DFT results

At the r2SCAN shifted to the HSE06 gap level, HoCrO$_4$Br [C2/m] shows a refractive index at 589 nm (along b) of 2.33, a refractive index at 589 nm (at 3° from c) of 2.40 and a refractive index at 589 nm (nearly perpendicular to the bc plane) of 2.57. According to DFT-r2SCAN, PtSi3P2 [P1] has a gap slope with pressure of 3.8 meV/GPa, a theoretical gap slope with log volume of -0.51 eV, a theoretical least direct gap slope with log volume of -1.39 eV and a hydrostatic bulk modulus of 134 GPa.